karrooite (magnesium dititanate) (No. 63), under biaxial strain of +1% in the (100) plane; SCAN (remark: doubtful); effective mass of electrons 1.95 mₑ
ZrSnAs₂I₂ (No. 10); PBE+D3(BJ); mean atomic volume 30 Å3/atom
KTiSSe (No. 25); PBE; mean atomic volume 31 Å3/atom
CdHgS₂ (No. 123); r²SCAN; mean atomic volume 21 Å3/atom